{"formula": "CuRhV6", "sg": "Pm-3", "case": "Pt incorporated on the Rh sublattice (Pt_Rh), sublattice concentration 1/4", "xc": "HSE06 hybrid DFT", "density of states within about 0.4 eV of the Fermi level [states/eV per atom]": 0.707}
{"formula": "ordered Ta0.2Nb0.8C", "sg": "R-3m", "case": "neutral antisite Ta on the Nb sublattice (TaNb) (site 1 of 2), 40-atom supercell, elemental reference states", "xc": "r2SCAN+SOC", "formation energy [eV]": -0.09}
{"formula": "Cu3Pd", "case": "(100) thin film, ~7 Å thick, outermost Cu replaced by Li", "xc": "HSE06 hybrid DFT", "theoretical band gap [eV]": 0.00}
{"formula": "TaZrSi", "sg": "I4/mmm", "case": "(001) facet, film 21.9 angstroms in thickness", "xc": "GGA-PBEsol", "density of states within about 0.2 eV of the Fermi level [states/eV per atom]": 0.639}
{"formula": "Al4Au3Pd", "sg": "Cc", "xc": "PET-OMat-S (machine-learned potential)", "volume [Å³ per atom]": 17.1}
{"formula": "SnGa2I6", "sg": "R3", "case": "atomically thin sheet, 1L", "xc": "MS0", "ionization potential [eV]": 6.14}
{"formula": "ordered Zr1.5Ti0.5Ge", "sg": "Fmm2", "xc": "r2SCAN meta-GGA", "density of states within about 0.4 eV of the Fermi level [states/eV per atom]": 0.573, "energy of mixing from Zr2Ge and Ti2Ge in the I4/mcm structure [meV/atom]": 32.44}
{"formula": "Nb3Ga2C", "sg": "P4132", "xc": "PET-OMAD-S (machine-learned potential)", "remark": "without LO-TO splitting", "highest zone-center phonon frequency [cm⁻¹]": 668}
{"formula": "Ir4LaSe8", "sg": "R-3m", "case": "I incorporated on the Se sublattice (ISe) (site 1 of 2), sublattice concentration 1/16", "xc": "GGA-PBEsol", "density of states within about 0.4 eV of the Fermi level [states/eV per atom]": 0.305}
{"formula": "AgNaF2", "sg": "R-3m", "case": "(100) facet, film 13.6 angstroms in thickness", "xc": "DFT-LDA", "ionization potential [eV]": 6.17}
{"formula": "NbIr2Rh", "sg": "P4/mmm", "xc": "r2SCAN meta-GGA", "density of states within about 0.4 eV of the Fermi level [states/eV per atom]": 0.428}
{"formula": "Mg2Ba3", "sg": "P4/mmm", "case": "(101) facet, film 12.6 angstroms in thickness", "xc": "HSE06 hybrid DFT", "work function [eV]": 2.65}
{"formula": "GeSi4O10", "sg": "Cm", "case": "F substituting for O (site 3 of 7), 1 in 20", "xc": "HSE06 hybrid DFT", "theoretical widest gap near the Fermi level [eV]": 3.955, "theoretical gap between filled and empty levels [eV]": 1.413, "net spin moment of the cell [μB]": 1, "largest spin moment on one atom [μB]": 0.186}
{"formula": "IrRu", "sg": "I41/amd", "case": "Au incorporated on the Ir sublattice (AuIr), sublattice concentration 1/16", "xc": "PET-OMat-S (machine-learned potential)", "substitution energy [eV]": 1.29}
{"formula": "Zn3Se2Te", "sg": "I-4m2", "xc": "r2SCAN meta-GGA", "hole mass (harmonic mean over directions) [m_e]": 0.263}
{"formula": "PdNi3Y4As4", "sg": "Pmm2", "xc": "GGA-PBEsol", "mean distance from Ni to its 12 nearest neighbours [Å]": 3.058}
{"formula": "PtPd2Au", "sg": "C2/m", "case": "(11-20) surface, 6.9 Å film", "xc": "GGA-PBEsol", "density of states within about 0.2 eV of the Fermi level [states/eV per atom]": 1.536}
{"formula": "Pt2SnNbS8", "sg": "C2/m", "case": "neutral Sn interstitial (Sn_i), periodic cell with 24 atoms", "xc": "optB88-vdW", "remark": "doubtful: the average over energy may be far from the value at the Fermi level itself, and can even change the other way", "density of states within about 0.4 eV of the Fermi level [states/eV per atom]": 0.315}
{"formula": "Mn7Fe9", "sg": "Pm-3m", "case": "Mo substituting for Fe (next to 8 Fe), 1 in 18", "xc": "SevenNet-l3i5 (machine-learned potential)", "substitution energy [eV]": 0.01}
{"formula": "CoPt3", "sg": "Pm-3m", "case": "Re substituting for Co, 1 in 8", "xc": "PBEsol+DMFT", "largest lasting moment of a d shell in the paramagnet [μB]": 1.807, "largest instantaneous moment of a d shell [μB]": 1.990}
{"formula": "Ba3CaTa2O9", "sg": "P-3m1", "xc": "vdW-DF2", "theoretical widest gap near the Fermi level [eV]": 3.517, "theoretical gap between filled and empty levels [eV]": 3.517}
{"formula": "In3Hg2Ag3Te6Se2", "sg": "P1", "xc": "r2SCAN+D4", "energy of mixing from Ag3Hg2In3Te8 and Ag3Hg2In3Se8 in the P-4 structure [meV/atom]": 8.382}
{"formula": "Sc3Te4", "sg": "C2/m", "case": "(110) facet, film 7.8 angstroms in thickness", "xc": "SOGGA", "work function [eV]": 4.11}
{"formula": "Pd4Ca2Ge3Si", "sg": "P-4m2", "case": "neutral antisite Ge on the Ca sublattice (GeCa), periodic cell with 30 atoms", "xc": "HISS", "density of states within about 0.4 eV of the Fermi level [states/eV per atom]": 0.335}